Calculated properties

Within HSE06, a substitutional Gd impurity at the Zn site (Gd_{Zn}) in Zn4SeS3 (space group P-43m) (chemically ordered alloy) is found to have a nearest-neighbour Gd–S distance, charge state +1 of 2.60 angstrom and an off-center displacement of Gd (charge state +1) of 0.08 angstrom.